{"formula": "double perovskite Ca2InTaO6", "xc": "r2SCAN", "√⟨u²⟩ per Cartesian component for Ca at 0 K [Å]": 0.049, "√⟨u²⟩ per Cartesian component for In at 0 K [Å]": 0.031, "√⟨u²⟩ per Cartesian component for Ta at 0 K [Å]": 0.027, "√⟨u²⟩ per Cartesian component for O at 0 K [Å]": 0.057}
{"formula": "orthorhombic Cs2P2Se6", "sg": "Immm", "xc": "r²SCAN+rVV10", "√⟨u²⟩ per Cartesian component for Cs at 0 K [Å]": 0.051, "√⟨u²⟩ per Cartesian component for P at 0 K [Å]": 0.052, "√⟨u²⟩ per Cartesian component for Se at 0 K [Å]": 0.054}
{"formula": "rhombohedral KPrTe2", "sg": "R-3m", "xc": "r²SCAN+rVV10", "√⟨u²⟩ per Cartesian component for K at 0 K [Å]": 0.064, "√⟨u²⟩ per Cartesian component for Pr at 0 K [Å]": 0.039, "√⟨u²⟩ per Cartesian component for Te at 0 K [Å]": 0.041}
{"formula": "tetragonal Mg14ZnCoO16", "sg": "P4/mmm", "xc": "r²SCAN+U", "√⟨u²⟩ per Cartesian component for Mg at 0 K [Å]": 0.047, "√⟨u²⟩ per Cartesian component for Zn at 0 K [Å]": 0.039, "√⟨u²⟩ per Cartesian component for Co at 0 K [Å]": 0.038, "√⟨u²⟩ per Cartesian component for O at 0 K [Å]": 0.051}
{"formula": "ZrMoO4", "sg": "C2/m", "xc": "r²SCAN+U", "√⟨u²⟩ per Cartesian component for Zr at 0 K [Å]": 0.035, "√⟨u²⟩ per Cartesian component for Mo at 0 K [Å]": 0.031, "√⟨u²⟩ per Cartesian component for O at 0 K [Å]": 0.055}
{"formula": "hexagonal Cs3W2Cl9", "sg": "P6_3/mmc", "xc": "r²SCAN+U+rVV10", "√⟨u²⟩ per Cartesian component for Cs at 0 K [Å]": 0.050, "√⟨u²⟩ per Cartesian component for W at 0 K [Å]": 0.037, "√⟨u²⟩ per Cartesian component for Cl at 0 K [Å]": 0.061}
{"formula": "rhombohedral lutetium oxide (Lu2O3)", "sg": "R-3c", "xc": "r2SCAN", "√⟨u²⟩ per Cartesian component for Lu at 0 K [Å]": 0.029, "√⟨u²⟩ per Cartesian component for O at 0 K [Å]": 0.054}
{"formula": "triclinic In(SeO3)(OH)", "sg": "P-1", "xc": "r2SCAN", "√⟨u²⟩ per Cartesian component for In at 0 K [Å]": 0.037, "√⟨u²⟩ per Cartesian component for H at 0 K [Å]": 0.155, "√⟨u²⟩ per Cartesian component for Se at 0 K [Å]": 0.040, "√⟨u²⟩ per Cartesian component for O at 0 K [Å]": 0.064}
{"formula": "tetragonal CaNiGe", "sg": "P4/nmm", "xc": "r2SCAN", "√⟨u²⟩ per Cartesian component for Ca at 0 K [Å]": 0.051, "√⟨u²⟩ per Cartesian component for Ni at 0 K [Å]": 0.050, "√⟨u²⟩ per Cartesian component for Ge at 0 K [Å]": 0.043}
{"formula": "triclinic Fe3F8·2H2O", "sg": "P-1", "xc": "r²SCAN+U", "√⟨u²⟩ per Cartesian component for Fe at 0 K [Å]": 0.042, "√⟨u²⟩ per Cartesian component for O at 0 K [Å]": 0.077, "√⟨u²⟩ per Cartesian component for H at 0 K [Å]": 0.149, "√⟨u²⟩ per Cartesian component for F at 0 K [Å]": 0.067}
{"formula": "orthorhombic Cs3Na2SnP3", "sg": "Cmce", "xc": "r²SCAN+rVV10", "√⟨u²⟩ per Cartesian component for Cs at 0 K [Å]": 0.050, "√⟨u²⟩ per Cartesian component for Na at 0 K [Å]": 0.070, "√⟨u²⟩ per Cartesian component for Sn at 0 K [Å]": 0.039, "√⟨u²⟩ per Cartesian component for P at 0 K [Å]": 0.057}
{"formula": "monoclinic Ba3Ca2Si2N6", "sg": "C2/c", "xc": "r2SCAN", "√⟨u²⟩ per Cartesian component for Ba at 0 K [Å]": 0.038, "√⟨u²⟩ per Cartesian component for Ca at 0 K [Å]": 0.048, "√⟨u²⟩ per Cartesian component for Si at 0 K [Å]": 0.042, "√⟨u²⟩ per Cartesian component for N at 0 K [Å]": 0.060}